Simulation summary

trigonal VMo2TiS8 (space group P3m1, trigonal)
functional: HSE06+D3(BJ)
density of states N(E) averaged over approximately EF ± 0.4 eV: 0.096 states/eV per atom
near-EF spin polarization: -8.15 %
largest local magnetic moment (spin contribution): 1.042 μ_B

monoclinic TiTa2HfO8 (space group Cm, monoclinic), O-site N (N_O) (site 4 of 8), 1 in 24
functional: optB88-vdW
density of states N(E) averaged over approximately EF ± 0.4 eV: 0.216 states/eV per atom

orthorhombic Sn4AuSb3 (space group Pmn21, orthorhombic), Sn-site In (In_Sn) (site 1 of 3), 1 in 16
functional: DFT-HSE06
density of states N(E) averaged over approximately EF ± 0.4 eV: 0.183 states/eV per atom

monoclinic Al9WNbTi (space group Cm, monoclinic), Nb-site Ta (Ta_Nb), 1 in 5
functional: DFT-r2SCAN
density of states N(E) averaged over approximately EF ± 0.4 eV: 0.219 states/eV per atom

ThSi2-type yttrium disilicide (space group I41/amd, tetragonal), Y-site Gd (Gd_Y), 1 in 10
functional: DFT-HSE06
density of states N(E) averaged over approximately EF ± 0.4 eV: 0.364 states/eV per atom
near-EF spin polarization: 0.04 %
total magnetization of the cell: 7.073 μ_B
largest local magnetic moment (spin contribution): 7.120 μ_B

trigonal MoTaSiC3 (space group P3m1, trigonal), C-site Ge (Ge_C) (next to 3 Mo and 1 Ta), 1 in 12
functional: DFT-r2SCAN
remark: doubtful: the average over energy may be far from the value at the Fermi level itself, and can even change the other way
density of states N(E) averaged over approximately EF ± 0.4 eV: 0.307 states/eV per atom

cubic SnTi3 (space group Pm-3m, cubic), Sn-site Cr (Cr_Sn), 1 in 8
functional: HSEsol
density of states N(E) averaged over approximately EF ± 0.4 eV: 0.849 states/eV per atom

tetragonal InCuPd2 (space group P4/mmm, tetragonal), neutral B interstitial (B_i), 32-atom cell
functional: HISS
density of states N(E) averaged over approximately EF ± 0.4 eV: 0.225 states/eV per atom

LaBi3Fe4O12 (space group Pm), neutral Bi vacancy (site 3 of 3), 40-atom cell
functional: DFT-PBEsol
remark: doubtful: the moment doesn't fit the electron count, so bands are partly filled on this k-mesh
density of states N(E) averaged over approximately EF ± 0.4 eV: 0.499 states/eV per atom
near-EF spin polarization: -52.64 %
total magnetization of the cell: 25.41 μ_B
largest local magnetic moment (spin contribution): 2.682 μ_B

tetragonal AlInAg6 (space group P4/mmm, tetragonal)
functional: r2SCAN+SOC
density of states N(E) averaged over approximately EF ± 0.4 eV: 0.293 states/eV per atom

orthorhombic Al2InNiIr2Ti3 (space group Amm2, orthorhombic), neutral vacant Ti site (Va_Ti) (site 2 of 2), 27-atom cell
functional: DFT-PBEsol
density of states N(E) averaged over approximately EF ± 0.4 eV: 0.607 states/eV per atom

Rh2PdSb (space group I4/mmm), neutral Sb vacancy, 32-atom cell
functional: r2SCAN+SOC
density of states N(E) averaged over approximately EF ± 0.4 eV: 1.048 states/eV per atom

tetragonal Zn6AuAg3Rh2 (space group I4mm, tetragonal)
functional: HSE03
density of states N(E) averaged over approximately EF ± 0.4 eV: 0.215 states/eV per atom
RhAu2Zn3–RhAg2Zn3 mixing energy (P4/mmm endmembers as reference): -6.819 meV per atom

tetragonal AlGa6Mg (space group P4/mmm, tetragonal), Ga-site Sn (Sn_Ga) (next to 8 Ga and 4 Mg), 8.33% Sn
functional: DFT-r2SCAN
density of states N(E) averaged over approximately EF ± 0.4 eV: 0.343 states/eV per atom

CrFePd3Pt3 (space group Amm2)
functional: DFT-PBEsol
density of states N(E) averaged over approximately EF ± 0.4 eV: 1.196 states/eV per atom
near-EF spin polarization: 14.63 %
largest local magnetic moment (spin contribution): 3.253 μ_B
CrFePt6–CrFePd6 mixing energy (P4/mmm endmembers as reference): -12.85 meV per atom

tetragonal NbBaAs (space group P4/nmm, tetragonal), neutral Ba self-interstitial (Ba_i), 48-atom cell
functional: HISS
density of states N(E) averaged over approximately EF ± 0.4 eV: 0.382 states/eV per atom

trigonal V2Ti4C3N3 (space group P3m1, trigonal), N-site O (O_N) (site 2 of 3), 16.7% O
functional: WC
density of states N(E) averaged over approximately EF ± 0.4 eV: 0.463 states/eV per atom

hexagonal CuNiSrSi (space group P-6m2, hexagonal), neutral Ni antisite on the Cu site (Ni_Cu), 32-atom cell
functional: DFT-HSE06
density of states N(E) averaged over approximately EF ± 0.4 eV: 0.390 states/eV per atom

tetragonal Pb4AuAgCa2 (space group P-4m2, tetragonal)
functional: DFT-HSE06
density of states N(E) averaged over approximately EF ± 0.4 eV: 0.391 states/eV per atom

tetragonal FeSi2 (iron disilicide) (space group P4/mmm, tetragonal), Fe-site Sc (Sc_Fe), 1 in 8
functional: r2SCAN+rVV10
remark: doubtful
density of states N(E) averaged over approximately EF ± 0.4 eV: 0.333 states/eV per atom
near-EF spin polarization: 26.97 %
total magnetization of the cell: 4.383 μ_B
largest local magnetic moment (spin contribution): 0.919 μ_B

monoclinic Cu8CaBaP4 (space group C2/m, monoclinic)
functional: DFT-PBEsol
density of states N(E) averaged over approximately EF ± 0.4 eV: 0.352 states/eV per atom
BaCu4P2–CaCu4P2 mixing energy (Cmmm endmembers as reference): 34.70 meV per atom

NiFe2Te2, Fe-site Co (Co_Fe) in a sheet, 1 in 8
functional: DFT-PBEsol
density of states N(E) averaged over approximately EF ± 0.4 eV: 0.834 states/eV per atom
near-EF spin polarization: -29.84 %
total magnetization of the cell: 17.89 μ_B
largest local magnetic moment (spin contribution): 2.401 μ_B

Ru3PtGa4 (space group R-3m), neutral Ru vacancy (14-fold site), 32-atom cell
functional: HSE12
density of states N(E) averaged over approximately EF ± 0.4 eV: 0.243 states/eV per atom

monoclinic WAs2 (tungsten diarsenide) (space group C2/m, monoclinic), As-site Cl (Cl_As) (8-fold site), 1 in 24
functional: DFT-r2SCAN
density of states N(E) averaged over approximately EF ± 0.4 eV: 0.381 states/eV per atom